{"formula": "monoclinic HfO2", "case": "Au_i defect, overall spin moment 0 μB when the defect charge is +3, 1 μB when it is +2", "xc": "r2SCAN + one-dimensional multiphonon theory with HSE06 coupling", "remark": "one charge is never the lowest (negative U); the host also self-traps holes; the repulsion is overstated; such values missed their lab check badly, and real capture can be far faster", "direct multiphonon capture cross-section at 300 K (hole capture at charge +2) [cm²]": 3.4e-21}
{"formula": "beta-Si3N4", "case": "Fe_i defect, overall spin moment 2 μB when the defect charge is -2, 1 μB when it is -3", "xc": "HSE06 + one-dimensional multiphonon theory", "remark": "the same atoms are lower as another defect; may be a broken-symmetry spin state; the carrier changes its orbital on the way; the repulsion is overstated; such values missed their lab check badly, and real capture can be far faster", "direct multiphonon capture cross-section at 300 K (electron capture at charge -2) [cm²]": 2.3e-23, "direct multiphonon capture cross-section at 450 K (electron capture at charge -2) [cm²]": 6.3e-22, "direct multiphonon capture coefficient at 300 K (electron capture at charge -2) [cm³/s]": 3.1e-16, "activation energy of the capture cross-section near 300 K (electron capture at charge -2) [eV]": 0.24}
{"formula": "wurtzite GaN", "case": "Cu_Ga defect, overall spin moment 3 μB when the defect charge is +1, 2 μB when it is 0", "xc": "r2SCAN + one-dimensional multiphonon theory with HSE06 coupling", "remark": "near or past the s-wave limit, so it only shows fast capture; such values missed their lab check badly, and real capture can be far faster", "direct multiphonon capture cross-section at 300 K (hole capture at charge 0) [cm²]": 4.8e-15}
{"formula": "4H-SiC", "sg": "P6_3mc", "case": "Ti_Si defect, at a cubic (k) Si lattice site, total spin moment 0 μB in the 0 charge state and 1 μB in the -1 charge state", "xc": "r2SCAN + one-dimensional multiphonon theory with HSE06 coupling", "remark": "one charge would lose its carrier to a band; such values missed their lab check badly, and real capture can be far faster", "direct multiphonon capture cross-section at 300 K (electron capture at charge 0) [cm²]": 7.7e-20}
{"formula": "diamond cubic Si", "sg": "Fd-3m", "case": "Ga on Si's site next to interstitial C, net spin 1 μB at charge 0 and 0 μB at charge -1, in a metastable form at charge -1", "xc": "DD-r2SCAN + one-dimensional multiphonon theory with HSE06 coupling", "remark": "such values missed their lab check badly, and real capture can be far faster", "direct multiphonon capture cross-section at 300 K (electron capture at charge 0) [cm²]": 7.1e-15}
{"formula": "InGaZnO4", "sg": "P2/m", "case": "nearest-neighbor v_In–Li_Zn pair, with an ordered cation distribution, In sublattice site surrounded by 6 O at 2.19 Å on average, net spin moment 2 μB when the charge is 0 and 1 μB when it is -1", "xc": "HSE06 + one-dimensional multiphonon theory", "remark": "the same atoms are lower as another defect; from an extrapolated curve; near or past the s-wave limit, so it only shows fast capture; such values missed their lab check badly, and real capture can be far faster", "direct multiphonon capture cross-section at 300 K (hole capture at charge -1) [cm²]": 1.8e-13, "direct multiphonon capture cross-section at 150 K (hole capture at charge -1) [cm²]": 4.2e-13, "direct multiphonon capture cross-section at 450 K (hole capture at charge -1) [cm²]": 1.1e-13, "direct multiphonon capture coefficient at 300 K (hole capture at charge -1) [cm³/s]": 1.5e-06, "activation energy of the capture cross-section near 300 K (hole capture at charge -1) [eV]": -0.03}
{"formula": "alpha-quartz SiO2", "sg": "P3_221", "case": "K_i defect, spin state with total moment 1 μB for defect charge 0 and 0 μB for defect charge -1, metastable form of the defect at charge 0", "xc": "DD-r2SCAN + one-dimensional multiphonon theory with HSE06 coupling", "remark": "one charge is never the lowest (negative U); near or past the s-wave limit, so it only shows fast capture; depends on where the coupling is taken; such values missed their lab check badly, and real capture can be far faster", "direct multiphonon capture cross-section at 300 K (electron capture at charge 0) [cm²]": 3.9e-16}
{"formula": "monoclinic Ga2O3", "case": "Ni_Ga defect, Ga site, CN = 6 (O), d_avg = 2.00 Å, M = 1 μB (q = 0), 2 μB (q = -1)", "xc": "r2SCAN + one-dimensional multiphonon theory with HSE06 coupling", "remark": "depends on where the coupling is taken; such values missed their lab check badly, and real capture can be far faster", "direct multiphonon capture cross-section at 300 K (electron capture at charge 0) [cm²]": 3.2e-17}